r2SCAN+rVV10 predicts that K2LiPaS4 (space group P2/m, No. 10) has an average QTAIM charge of K of 0.80 e, an average QTAIM charge of Li of 0.91 e, an average QTAIM charge of Pa of 2.35 e and an average QTAIM charge of S of -1.21 e. r2SCAN+rVV10 gives YTa6Cl18 (space group R-3) an average QTAIM charge of Y of 2.19 e, an average QTAIM charge of Ta of 1.51 e and an average QTAIM charge of Cl of -0.62 e.